DFT results

Formula & Space group & System & Theory & Remark & Result \\
\hline
silicon carbodiimide nitride & Aea2 & B at an interstitial site & G₀W₀@r2SCAN + r2SCAN relaxation energies & a lower state may be missing; the host's gap may be too narrow; not converged with the cell's size; not checked against measurements & (0/+) CTL above the VBM 3.53 eV; (-/0) CTL above the VBM 3.96 eV; (2-/-) CTL above the VBM 4.83 eV \\
Re on W's site beside O on Se's site in free-standing monolayer 2H-WSe2 & - & - & hybrid DFT (HSE06) & such values missed their lab check & (0/+) CTL above the VBM 1.06 eV; (0/+) CTL below the CBM 1.02 eV; ε(+1/0) − E$_{vac}$ -4.42 eV \\
corundum-type gallium oxide & - & substitutional C on the Ga site & HSE06 + a hydrogenic model with r2SCAN's band mass & the host's gap may be too narrow; this method missed its lab check & (0/+) CTL above the VBM 4.62 eV; (0/+) CTL below the CBM 0.02 eV \\
Mo on Te's site in free-standing monolayer 2H-MoTe2 & - & - & hybrid DFT (HSE06) & such values missed their lab check & (-/0) CTL above the VBM 1.00 eV; (-/0) CTL below the CBM 0.57 eV; ε(0/-1) − E$_{vac}$ -4.22 eV \\
O_i in amorphous InGaZnO$_{4}$ & - & at a site where it rests at charge 0 as a peroxide ion, with O bonded to Ga at 1.95 Å, In at 2.29 Å, and O bonded to Ga at 1.90 Å, Zn at 1.97 Å & DFT (r2SCAN) & a learned potential made the glass; not checked against measurements, and a related check on crystals missed; one site in one model & (2-/0) CTL above the VBM 0.75 eV \\
sinoite (disilicon dinitride oxide) & - & substitutional Ag on the Si site & DD-RSH-CAM & less sure for a partly filled d or f shell; an unsure finite-size correction; the carriers may be the host's own; a charge may not be stable; the host's gap may be too wide & (5-/3-) CTL above the VBM 7.68 eV; (5-/3-) CTL below the CBM 0.43 eV \\
Al$_{7}$ScN$_{8}$ & Cm & substitutional Ru on the Sc site, ordered phase of the alloy & DD-RSH-CAM & less sure for a partly filled d or f shell & (-/0) CTL above the VBM 3.92 eV; (-/0) CTL below the CBM 2.10 eV; (2-/-) CTL above the VBM 5.05 eV; (2-/-) CTL below the CBM 0.97 eV \\
chromium atom replacing tungsten next to a missing sulfur atom in a free-standing 2H-WS$_{2}$ monolayer & - & - & r2SCAN+rVV10 & such values missed their lab check & (0/+) CTL above the VBM -0.22 eV; (0/+) CTL below the CBM 2.19 eV; ε(+1/0) − E$_{vac}$ -6.17 eV; (-/0) CTL above the VBM 1.02 eV; (-/0) CTL below the CBM 0.96 eV; ε(0/-1) − E$_{vac}$ -4.93 eV \\
tellurantimony (antimony telluride) & - & B at an interstitial site & r2SCAN+rVV10 with HSE06 band edges & an unsure finite-size correction; not converged with the cell's size; a lower state may be missing; spin-orbit coupling matters here, and is left out; a charge may not be stable; this method missed its lab check & (-/+) CTL above the VBM 0.42 eV; (-/+) CTL below the CBM 0.01 eV \\
Ni adsorbed on free-standing single-layer InSe & - & - & r2SCAN+rVV10 & the same atoms are lower as another defect; such values missed their lab check & (0/+) CTL above the VBM 1.51 eV; (0/+) CTL below the CBM 0.56 eV; ε(+1/0) − E$_{vac}$ -4.75 eV; (-/0) CTL above the VBM 1.57 eV; (-/0) CTL below the CBM 0.50 eV; ε(0/-1) − E$_{vac}$ -4.70 eV \\
β-silicon carbide & - & substitutional Fe on the Si site, ground-state structure at each charge state q & DD-r2SCAN & the spin is unsure; not checked against measurements & (0/+) CTL above the VBM 0.64 eV; pressure derivative of the (+1/0) level position above the valence-band maximum 19 meV/GPa; ∂(E$_{CBM}$ − ε(+1/0))/∂P -21 meV/GPa \\
alpha-gallium nitride & - & substitutional Re on the Ga site, spin magnetic moments of 1 and 0 μB in charge states +1 and 0, respectively & hybrid DFT (HSE06) & - & (0/+) CTL above the VBM 2.87 eV; (0/+) CTL below the CBM 0.35 eV \\